Simulation summary

W(110) (clean surface), reaction Ta(NtBu)(NMe2)3 → C10H26N4Ta* + H* (by C-H scission; Ta(NtBu)(NMe2)3 = (tert-butylimido)tris(dimethylamido)tantalum) at a full inhibitor layer of (dimethylamino)trimethylsilane (bound by SiMe3(NMe2) → SiC5H14N* + ½ H2; 2.0 per nm²), cell footprint 1.48 nm², gas pressure set to 10 Pa by transition-state theory on optB88-vdW//r2SCAN+rVV10 (remark: not checked against measurements; the inhibitors move aside, over an unknown barrier; with estimated vibrations) => Arrhenius activation energy for reaction from the adsorbed state (250 °C) 1.35 eV, common logarithm of the forward reaction rate coefficient (per second, from the adsorbed state) at 250 °C -3.8, log10 of the back-reaction rate constant in s⁻¹ at 250 °C 2.6, log10 of the reaction probability at 250 °C -15.3
a-Al2O3 with a surface OH coverage of 7.2 per nm², reaction O-H* + MoO2Cl2 → O-MoO2Cl* + HCl at a full inhibitor layer of trichloro(propyl)silane (bound by Si(nPr)Cl3 + H* → SiC3H7Cl2* + HCl; 2.7 per nm²), cell footprint 1.11 nm², gas pressure set to 10 Pa by transition-state theory on r2SCAN+rVV10 (remark: not checked against measurements; from a constrained structure, not a true saddle; one patch of a glass that a learned potential made; the slab has a lower form; with estimated vibrations) => Arrhenius activation energy for reaction from the adsorbed state (400 °C) 0.92 eV, log10 of the prefactor of the reaction from the adsorbed state in s⁻¹ at 400 °C 11.4, common logarithm of the forward reaction rate coefficient (per second, from the adsorbed state) at 400 °C 4.6, log10 of the reaction probability at 400 °C -7.5